{"compound": "hexagonal BaCrS3", "space_group": "P63/mmc, #194", "method": "HSE06", "density of states within about 0.4 eV of the Fermi energy [states/eV per atom]": 0.191, "spin polarisation in the vicinity of the Fermi level [%]": 60.33, "highest spin moment of any atom [Bohr magnetons]": 2.458}
{"compound": "hexagonal Hf3PtCu2Zn3", "space_group": "P-62m, #189", "system": "Cd_Zn center, x_Cd = 11.1%", "method": "PBEsol", "density of states within about 0.4 eV of the Fermi energy [states/eV per atom]": 0.689}
{"compound": "rhombohedral Al4Hf2ZrC6", "space_group": "R-3m, #166", "system": "Sn_Al center (site 1 of 2), substitution level 1/16", "method": "LDA", "density of states within about 0.4 eV of the Fermi energy [states/eV per atom]": 0.134}
{"compound": "hexagonal ZrCoHg", "space_group": "P-62m, #189", "method": "HSE06", "density of states within about 0.4 eV of the Fermi energy [states/eV per atom]": 0.678, "spin polarisation in the vicinity of the Fermi level [%]": -20.89}
{"compound": "FeV2O4", "space_group": "Fd-3m", "system": "Au substituting for Fe, 1 in 4", "method": "r²SCAN", "density of states within about 0.4 eV of the Fermi energy [states/eV per atom]": 0.473, "spin polarisation in the vicinity of the Fermi level [%]": 99.99, "total spin moment per cell [Bohr magnetons]": 3, "highest spin moment of any atom [Bohr magnetons]": 3.651}
{"compound": "monoclinic TiV3O8", "space_group": "Pm, #6", "system": "Cr_V center (site 1 of 3), substitution level 1/6", "method": "PBEsol", "density of states within about 0.4 eV of the Fermi energy [states/eV per atom]": 0.326, "spin polarisation in the vicinity of the Fermi level [%]": 63.80, "total spin moment per cell [Bohr magnetons]": 7, "highest spin moment of any atom [Bohr magnetons]": 2.120}
{"compound": "cubic HfCo2", "space_group": "Fd-3m, #227", "system": "neutral Co_Hf center, simulation box of 24 atoms", "method": "PBEsol", "density of states within about 0.4 eV of the Fermi energy [states/eV per atom]": 1.350, "spin polarisation in the vicinity of the Fermi level [%]": -31.35, "total spin moment per cell [Bohr magnetons]": 9.927, "highest spin moment of any atom [Bohr magnetons]": 0.973}
{"compound": "triclinic Ti4Ir3", "space_group": "P-1, #2", "system": "neutral V_Ir center (site 3 of 3), simulation box of 28 atoms", "method": "r²SCAN+SOC", "density of states within about 0.4 eV of the Fermi energy [states/eV per atom]": 0.759}
{"compound": "hexagonal Ta4AlC3", "space_group": "P63/mmc, #194", "system": "F_C center (site 2 of 2), x_F = 16.7%", "method": "optB88-vdW", "density of states within about 0.4 eV of the Fermi energy [states/eV per atom]": 0.424}
{"compound": "Zr6GaAl", "space_group": "P-6m2", "method": "LDA", "density of states within about 0.4 eV of the Fermi energy [states/eV per atom]": 0.909}
{"compound": "trigonal Ba3Fe2AlO9", "space_group": "P-3m1, #164", "system": "Sr_Ba center (site 2 of 2), substitution level 1/9", "method": "r²SCAN", "density of states within about 0.4 eV of the Fermi energy [states/eV per atom]": 0.213, "spin polarisation in the vicinity of the Fermi level [%]": 24.21, "total spin moment per cell [Bohr magnetons]": 21.01, "highest spin moment of any atom [Bohr magnetons]": 3.734}
{"compound": "Y4RuSe3", "space_group": "Cmmm", "method": "vdW-DF", "density of states within about 0.4 eV of the Fermi energy [states/eV per atom]": 0.539}
{"compound": "triclinic Zr2Cu2P3", "space_group": "P-1, #2", "system": "As_P center (next to 4 Cu and 3 Zr), substitution level 1/12", "method": "HSE06", "density of states within about 0.4 eV of the Fermi energy [states/eV per atom]": 0.284}
{"compound": "monoclinic tungsten diarsenide", "space_group": "C2/m, #12", "system": "Ir_W center, substitution level 1/12", "method": "r²SCAN", "density of states within about 0.4 eV of the Fermi energy [states/eV per atom]": 0.350}
{"compound": "hexagonal U2Ni12P7", "space_group": "P-6, #174", "system": "neutral V_P center (7-fold site), simulation box of 42 atoms", "method": "PBEsol", "remark": "doubtful", "density of states within about 0.4 eV of the Fermi energy [states/eV per atom]": 1.018, "total spin moment per cell [Bohr magnetons]": 8.07}
{"compound": "orthorhombic palladium disulfide", "method": "rev-vdW-DF2", "density of states within about 0.4 eV of the Fermi energy [states/eV per atom]": 0.232}